Calculated properties

Zn0.4375Cd0.5625Se/Cd0.25Mg0.75S0.625Se0.375 on Zn0.375Cd0.625Se(001)
functional: HSE06 + spin-orbit coupling
electron barrier from the first layer into the second: 0.721 eV
hole barrier from the first layer into the second: 0.722 eV
theoretical first layer's gap: 1.67 eV
theoretical second layer's gap: 3.11 eV